DFT results

1. C9H6N2OS2 (P-1): r2SCAN+rVV10 electrons per atom (filled shells, N 2p) 3.6, band centre from the valence band top (filled shells, N 2p) -5.32 eV, electrons per atom (filled shells, S 3p) 4.0, band centre from the valence band top (filled shells, S 3p) -2.61 eV
2. MnPd9Te2 (P4/mmm): r2SCAN electrons per atom (filled shells, Te 5p) 3.8, band centre from the Fermi level (filled shells, Te 5p) -5.43 eV
3. La2Rh3CuSi4 (P-4m2): r2SCAN electrons per atom (filled shells, Cu 3d) 9.7, band centre from the Fermi level (filled shells, Cu 3d) -3.51 eV, electrons per atom (filled shells, Si 3p) 2.8, band centre from the Fermi level (filled shells, Si 3p) -3.32 eV
4. ThRhSiH (P4/nmm): r2SCAN electrons per atom (filled shells, Si 3p) 2.7, band centre from the Fermi level (filled shells, Si 3p) -3.53 eV, electrons per atom (filled shells, H 1s) 1.1, band centre from the Fermi level (filled shells, H 1s) -5.11 eV
5. C22H8F14N2O4 (P-1): r2SCAN+rVV10 electrons per atom (filled shells, C 2p) 2.3, band centre from the valence band top (filled shells, C 2p) -5.50 eV, electrons per atom (filled shells, H 1s) 0.7, band centre from the valence band top (filled shells, H 1s) -5.33 eV, electrons per atom (filled shells, O 2p) 4.6, band centre from the valence band top (filled shells, O 2p) -2.65 eV
6. Cu2ZnSI2 (Cmc21): r2SCAN+rVV10 electrons per atom (filled shells, Cu 3d) 9.8, band centre from the valence band top (filled shells, Cu 3d) -1.71 eV, electrons per atom (filled shells, Zn 3d) 10, band centre from the valence band top (filled shells, Zn 3d) -7.49 eV, electrons per atom (filled shells, S 3p) 5.1, band centre from the valence band top (filled shells, S 3p) -4.02 eV
7. Ba8P3NI4 (R-3m): r2SCAN+rVV10 electrons per atom (filled shells, Ba 5p) 6.0, band centre from the valence band top (filled shells, Ba 5p) -12.83 eV, electrons per atom (filled shells, P 3p) 4.9, band centre from the valence band top (filled shells, P 3p) -0.49 eV, electrons per atom (filled shells, N 2p) 4.8, band centre from the valence band top (filled shells, N 2p) -0.21 eV
8. Ca5Ag4Sn (P4/mmm): r2SCAN electrons per atom (filled shells, Ag 4d) 9.9, band centre from the Fermi level (filled shells, Ag 4d) -5.03 eV, electrons per atom (filled shells, Sn 5s) 1.8, band centre from the Fermi level (filled shells, Sn 5s) -7.10 eV, electrons per atom (filled shells, Sn 5p) 3.6, band centre from the Fermi level (filled shells, Sn 5p) -1.89 eV
9. K3Bi3US8 (R-3m): r2SCAN+rVV10 electrons per atom (filled shells, U 5f) 2.9, band centre from the valence band top (filled shells, U 5f) -0.71 eV, electrons per atom (filled shells, S 3p) 4.8, band centre from the valence band top (filled shells, S 3p) -2.78 eV
10. C6H6N2O5 (P-1): r2SCAN+rVV10 electrons per atom (filled shells, C 2p) 2.4, band centre from the valence band top (filled shells, C 2p) -5.39 eV, electrons per atom (filled shells, H 1s) 0.5, band centre from the valence band top (filled shells, H 1s) -6.67 eV, electrons per atom (filled shells, O 2p) 4.7, band centre from the valence band top (filled shells, O 2p) -3.74 eV
11. NiPdGe2 (Pmc21): r2SCAN electrons per atom (filled shells, Ni 3d) 8.9, band centre from the Fermi level (filled shells, Ni 3d) -2.52 eV, electrons per atom (filled shells, Pd 4d) 9.2, band centre from the Fermi level (filled shells, Pd 4d) -4.07 eV, electrons per atom (filled shells, Ge 4s) 1.5, band centre from the Fermi level (filled shells, Ge 4s) -9.07 eV
12. BaAgSn2S4 (Cmcm): r2SCAN+rVV10 electrons per atom (filled shells, Sn 5p) 1.7, electrons per atom (filled shells, S 3p) 4.9, band centre from the Fermi level (filled shells, S 3p) -3.06 eV
13. NaTlBeI4 (P21/m): r2SCAN+rVV10 electrons per atom (filled shells, Tl 6s) 2.0, band centre from the valence band top (filled shells, Tl 6s) -4.00 eV, electrons per atom (filled shells, Tl 6p) 0.9, electrons per atom (filled shells, I 5p) 5.3, band centre from the valence band top (filled shells, I 5p) -1.45 eV
14. PbGa2UBr8 (P2/m): r2SCAN+U electrons per atom (filled shells, U 6d) 2.2, electrons per atom (filled shells, U 5f) 2.8, band centre from the valence band top (filled shells, U 5f) -1.17 eV, electrons per atom (filled shells, Br 4p) 5.3, band centre from the valence band top (filled shells, Br 4p) -2.37 eV
15. EuInN (P4/nmm): r2SCAN electrons per atom (filled shells, In 5p) 1.6, band centre from the Fermi level (filled shells, In 5p) -3.44 eV, electrons per atom (filled shells, N 2p) 4.0, band centre from the Fermi level (filled shells, N 2p) -2.79 eV
16. La2Al2Sn (Cmcm): r2SCAN electrons per atom (filled shells, Sn 5s) 1.3, band centre from the Fermi level (filled shells, Sn 5s) -7.50 eV, electrons per atom (filled shells, Sn 5p) 2.9, band centre from the Fermi level (filled shells, Sn 5p) -2.08 eV